Calculated properties

## gas-phase reaction PbBr → Pb + Br
CCSD(T)//PBE0-D3(BJ) results
remark: spin-orbit coupling is treated only roughly
DH_298 (bond dissociation enthalpy): 256.6 kJ/mol

## gas-phase reaction Ti(MeCp)(OiPr)3 → Ti(MeCp)(OiPr)2 + OiPr
r2SCAN-D4//PBE0-D3(BJ) results
remark: not checked against measurements
DH_298 (bond dissociation enthalpy): 370.7 kJ/mol

## gas-phase reaction BiCl2(SH) → BiCl2 + SH
CCSD(T)//PBE0-D3(BJ) results
remark: not checked against measurements
DH_298 (bond dissociation enthalpy): 220.8 kJ/mol

## the gas-phase reaction ZrCp2(OiPr)2 → ZrCp2(OiPr) + OiPr
ωB97M-V//PBE0-D3(BJ) results
remark: not checked against measurements
DH_298 (bond dissociation enthalpy): 402.8 kJ/mol
ΔG<sub>rxn</sub> at 298 K and 1 bar: 340 kJ/mol
ΔG<sub>rxn</sub> at 500 K and 1 bar: 295 kJ/mol
ΔG<sub>rxn</sub> at 700 K and 1 bar: 251 kJ/mol

## gas-phase reaction ScCp2(tBu) → ScCp2 + tBu
CCSD(T)//PBE0-D3(BJ) results
remark: not checked against measurements
DH_298 (bond dissociation enthalpy): 222.4 kJ/mol

## gas-phase reaction PH2(OtBu) → PH2 + OtBu
ωB97M(2)//PBE0-D3(BJ) results
remark: not checked against measurements
DH_298 (bond dissociation enthalpy): 334.8 kJ/mol

## gas-phase reaction Hf(OH)3 → Hf(OH)2 + OH
PBE0-D3(BJ) results
remark: not checked against measurements
DH_298 (bond dissociation enthalpy): 521.4 kJ/mol
ΔS(298 K, 1 bar) for the reaction: 125 J/(mol K)

## the gas-phase reaction GeH3Br → GeH2Br + H
CCSD(T)//PBE0-D3(BJ) results
DH_298 (bond dissociation enthalpy): 348.9 kJ/mol

## the gas-phase reaction ZnMe(hmds) → ZnMe + hmds, hmds: bis(trimethylsilyl)amido
ωB97M-V//PBE0-D3(BJ) results
remark: not checked against measurements; unsure, as CCSD(T) disagrees
DH_298 (bond dissociation enthalpy): 394.9 kJ/mol
ΔG<sub>rxn</sub> at 298 K and 1 bar: 341 kJ/mol
ΔG<sub>rxn</sub> at 500 K and 1 bar: 303 kJ/mol
ΔG<sub>rxn</sub> at 700 K and 1 bar: 265 kJ/mol

## the gas-phase reaction TeH(NHMe) → TeH + NHMe
PBE0-D3(BJ) results
remark: not checked against measurements; spin-orbit coupling is treated only roughly
DH_298 (bond dissociation enthalpy): 182.8 kJ/mol
ΔS(298 K, 1 bar) for the reaction: 149 J/(mol K)

## the gas-phase reaction Ir(acac)(cod) → Ir(cod) + acac, acac: acetylacetonato, cod: 1,5-cyclooctadiene
ωB97M-V//PBE0-D3(BJ) results
remark: not checked against measurements
DH_298 (bond dissociation enthalpy): 491.7 kJ/mol
ΔG<sub>rxn</sub> at 298 K and 1 bar: 423 kJ/mol
ΔG<sub>rxn</sub> at 500 K and 1 bar: 375 kJ/mol
ΔG<sub>rxn</sub> at 700 K and 1 bar: 327 kJ/mol

## gas-phase reaction Co(iPr-fmd)2 → Co(iPr-fmd) + iPr-fmd, iPr-fmd: N,N'-diisopropylformamidinato
ωB97M-V//PBE0-D3(BJ) results
remark: not checked against measurements
DH_298 (bond dissociation enthalpy): 403.1 kJ/mol
ΔG<sub>rxn</sub> at 298 K and 1 bar: 342 kJ/mol
ΔG<sub>rxn</sub> at 500 K and 1 bar: 297 kJ/mol
ΔG<sub>rxn</sub> at 700 K and 1 bar: 253 kJ/mol

## the gas-phase reaction Si(CF3)4 → Si(CF3)3 + CF3
PBE0-D3(BJ) results
DH_298 (bond dissociation enthalpy): 320.9 kJ/mol
ΔS(298 K, 1 bar) for the reaction: 202 J/(mol K)

## gas-phase reaction Mg(OiPr)2 → Mg(OiPr) + OiPr
ωB97M(2)//PBE0-D3(BJ) results
remark: not checked against measurements
DH_298 (bond dissociation enthalpy): 385.6 kJ/mol

## the gas-phase reaction ZnCl(NMe2) → ZnCl + NMe2
CCSD(T)//PBE0-D3(BJ) results
remark: not checked against measurements
DH_298 (bond dissociation enthalpy): 297.4 kJ/mol

## gas-phase reaction AsEt2 → AsEt + Et
ωB97M(2)//PBE0-D3(BJ) results
DH_298 (bond dissociation enthalpy): 245.8 kJ/mol

## gas-phase reaction Zn(OH) → Zn + OH
ωB97M(2)//PBE0-D3(BJ) results
remark: not checked against measurements
DH_298 (bond dissociation enthalpy): 184.2 kJ/mol

## gas-phase reaction BiCl2(NCO) → BiCl2 + NCO
ωB97M(2)//PBE0-D3(BJ) results
remark: not checked against measurements
DH_298 (bond dissociation enthalpy): 291.7 kJ/mol

## gas-phase reaction MgCpEt → MgCp + Et
PBE0-D3(BJ) results
remark: not checked against measurements
DH_298 (bond dissociation enthalpy): 224.6 kJ/mol
ΔS(298 K, 1 bar) for the reaction: 158 J/(mol K)

## gas-phase reaction BMe2(SiH3) → BMe(SiH3) + Me
PBE0-D3(BJ) results
remark: not checked against measurements
DH_298 (bond dissociation enthalpy): 408.3 kJ/mol
ΔS(298 K, 1 bar) for the reaction: 152 J/(mol K)

## gas-phase reaction ZnCl(OiPr) → ZnCl + OiPr
CCSD(T)//PBE0-D3(BJ) results
remark: not checked against measurements
DH_298 (bond dissociation enthalpy): 375.8 kJ/mol

## gas-phase reaction Mo(iPrCp)2H2 → Mo(iPrCp)2H + H
ωB97M-V//PBE0-D3(BJ) results
remark: not checked against measurements
DH_298 (bond dissociation enthalpy): 276.3 kJ/mol
ΔG<sub>rxn</sub> at 298 K and 1 bar: 239 kJ/mol
ΔG<sub>rxn</sub> at 500 K and 1 bar: 214 kJ/mol
ΔG<sub>rxn</sub> at 700 K and 1 bar: 188 kJ/mol

## gas-phase reaction TiH(OMe)3 → TiH(OMe)2 + OMe
ωB97M(2)//PBE0-D3(BJ) results
remark: not checked against measurements
DH_298 (bond dissociation enthalpy): 426.0 kJ/mol

## gas-phase reaction In(C5Me5) → In + C5Me5
ωB97M-V//PBE0-D3(BJ) results
remark: not checked against measurements; spin-orbit coupling is treated only roughly
DH_298 (bond dissociation enthalpy): 272.1 kJ/mol
ΔG<sub>rxn</sub> at 298 K and 1 bar: 225 kJ/mol
ΔG<sub>rxn</sub> at 500 K and 1 bar: 193 kJ/mol
ΔG<sub>rxn</sub> at 700 K and 1 bar: 161 kJ/mol